clean Cu(110), reaction C4H9S* → C4H8 + SH* at a full inhibitor layer of butanethiol (bound by BuSH → C4H9S* + ½ H2; 5.6 per nm²), 1.08 nm² supercell by transition-state theory on optB88-vdW//r²SCAN+rVV10 (remark: r2SCAN+rVV10 missed its lab check on layers' densities and losses; a surface atom is also pulled from its site; other bonds change too; with estimated vibrations) => log10 of the reverse rate constant in s⁻¹ at 250 °C 6.5, Arrhenius activation energy of the gaseous product's desorption step, 250 °C 0.68 eV, log10 of the first-order rate constant for desorption of the gaseous product in s⁻¹ at 250 °C 10.5
bare TiN(100), reaction MoCl5 → MoCl4* + Cl* at a full inhibitor layer of isopropanol (bound by iPrOH → C3H7O* + ½ H2; 5.0 per nm²), 1.78 nm² cell, gas at 10 Pa by transition-state theory on rev-vdW-DF2//r²SCAN+rVV10 (remark: not checked against measurements; a product has no bond to the surface, and might desorb; each molecule is taken to wait as the bound ion; from a constrained structure, not a true saddle; with estimated vibrations) => log10 of the reverse rate constant in s⁻¹ at 400 °C 8.9